DFT results

amorphous Si61B39 at 2.450 g/cm³
functional: r²SCAN+rVV10
remark: a learned potential made the glass
Young's modulus: 157 GPa
mean coordination: 4.69
mean bond length: 2.099 Å
formation energy: 0.280 eV/atom
pressure: -0.48 GPa

amorphous Si61N39 at 2.563 g/cm³
functional: r²SCAN+rVV10
remark: a learned potential made the glass
Young's modulus: 172 GPa
mean coordination: 3.56
mean bond length: 1.969 Å
formation energy: -0.597 eV/atom
pressure: -2.9 GPa

amorphous C60H40 at 1.812 g/cm³
functional: r²SCAN+rVV10
remark: a learned potential made the glass
Young's modulus: 117 GPa
mean coordination: 3.31
mean bond length: 1.443 Å
formation energy: 0.133 eV/atom
pressure: 5.6 GPa

glassy Si<sub>85</sub>C<sub>15</sub> (mass density 2.244 g cm⁻³)
functional: r²SCAN+rVV10
remark: a learned potential made the glass
Young's modulus: 117 GPa
mean bond length: 2.252 Å
formation energy: 0.294 eV/atom
pressure: -4.6 GPa

amorphous Si48N47H5 at 2.860 g/cm³
functional: r²SCAN+rVV10
remark: a learned potential made the glass
Young's modulus: 223 GPa
mean bond length: 1.836 Å
formation energy: -0.796 eV/atom
pressure: -0.85 GPa

glassy C<sub>61</sub>H<sub>24</sub>B<sub>15</sub> (mass density 2.814 g cm⁻³)
functional: r²SCAN+rVV10
remark: a learned potential made the glass
Young's modulus: 529 GPa
mean coordination: 3.94
mean bond length: 1.539 Å
formation energy: 0.409 eV/atom
pressure: 32 GPa

glassy Si<sub>59</sub>N<sub>25</sub>H<sub>16</sub> (mass density 2.250 g cm⁻³)
functional: r²SCAN+rVV10
remark: a learned potential made the glass
Young's modulus: 114 GPa
mean coordination: 3.68
mean bond length: 2.064 Å
formation energy: -0.302 eV/atom
pressure: -1.7 GPa

glassy Si (mass density 2.332 g cm⁻³)
functional: r²SCAN+rVV10
remark: a learned potential made the glass
Young's modulus: 125 GPa
mean coordination: 3.99
mean bond length: 2.353 Å
formation energy: 0.237 eV/atom
pressure: 0.65 GPa

glassy B<sub>75</sub>N<sub>15</sub>Si<sub>10</sub> (mass density 2.677 g cm⁻³)
functional: r²SCAN+rVV10
remark: a learned potential made the glass
Young's modulus: 352 GPa
mean coordination: 5.12
mean bond length: 1.773 Å
formation energy: -0.0383 eV/atom
pressure: 3.4 GPa